| Crystal | Space group | System | Method | Remark | Result |
|---|---|---|---|---|---|
| orthorhombic ordered Ta0.25Nb0.75Co2 | Imm2 | - | DFT (PBEsol) | doubtful | net moment 0.15 μB per atom |
| tetragonal SrTiPd6 | P4/mmm | V_Pd (q = 0) (next to 8 Pd and 4 Sr), periodic cell with 32 atoms | TM | - | density of states within about 0.4 eV of the Fermi level 0.611 states/eV per atom |
| tetragonal KHBr2 (100) surface | I4/mcm | 10.9-Å-thick slab | hybrid DFT (HSE06) | - | distance between the film's outermost nuclei 9.968 Å; shortest distance between two atoms 1.539 Å |
| SrPtIn | P-62m | (10-10) surface, 6.6 Å film | SOGGA | doubtful | density of states within about 0.2 eV of the Fermi level 0.445 states/eV per atom |
| orthorhombic Mg2ZnO3 | Ama2 | - | MS1 | - | computed smallest direct gap 2.393 eV |
| monoclinic Pb4O2SBr2 (010) surface | C2/m | 6.1-Å-thick slab | r²SCAN+rVV10 | - | computed band gap 1.64 eV |
| tetragonal Y3Pt2Ni (110) surface | P4/mmm | 12.1-Å-thick slab | SG4 | - | computed band gap 0.00 eV |
| tetragonal ordered ZnS0.8Te0.2 | I-4 | - | HSEsol | - | computed widest gap near the Fermi level 2.824 eV; computed gap between filled and empty levels 2.824 eV |
| trigonal Ag5In3 | P3m1 | - | WC | - | density of states within about 0.4 eV of the Fermi level 0.326 states/eV per atom |
| LaNi6Si4 | P-6m2 | Bi substituting for Si (9-fold site), 1 in 12 | optB88-vdW | doubtful: it includes the strain energy of another functional's geometry | substitution energy 2.74 eV |
| chalcopyrite ZnSnAs2 | - | Fe_Sn, 1/10 substitution | DFT (r2SCAN) | - | lattice constant a 5.834 Å; lattice constant c 11.69 Å; mean distance from the doped site to its 4 nearest neighbours 2.422 Å; change in volume per atom -1.555 % |
| monoclinic Y4Ge7 | P2_1 | V_Ge (q = 0) (site 3 of 4), Y-rich environment, 44 atoms per supercell | DFT (PBEsol) | doubtful: a reported test of magnetic order or of stability may not show what is said of it | defect formation energy -0.96 eV |
| chalcopyrite GaAlAs2 | I-42d | (110) surface, 14.0 Å film | DFT (LDA) | - | electron affinity 4.38 eV |
| Y4Ga2N | - | (001)-cut slab, thickness: approx. 15 Å, indexing: ordered cell | hybrid DFT (HSE06) | - | computed band gap 0.00 eV |
| CaNb2IrPt | Fmm2 | - | PBEsol+DMFT | - | computed band gap 0.00 eV |
| tetragonal CrPd6In | P4/mmm | - | DFT (PBEsol) | - | density of states within about 0.4 eV of the Fermi level 0.934 states/eV per atom; largest spin moment on one atom 2.791 μB |